Simulation summary

1. low-density a-InGaZnO4 model with ρ = 4.75 g·cm⁻³, O atom (neighbours Ga at 1.96 Å (which has 4 O), In at 2.19 Å (5 O), In at 2.21 Å (5 O), In at 2.25 Å (5 O); 2.71 Å from the defect) at an O vacancy (charge +2; the missing O was bonded to 2 In, 1 Ga and 1 Zn; nearest metals Ga at 2.1 Å, In at 2.2 Å, In at 2.7 Å, Zn at 2.9 Å and Ga at 3.1 Å): r2SCAN with half a core hole (remark: such values missed their lab check; a learned potential made the glass; includes a lasting rearrangement of the glass) shift of the onset of the O K-edge absorption (relative to the same atom without the defect) 0.06 eV, shift of the centroid of the O K-edge absorption (relative to the same atom without the defect) -0.05 eV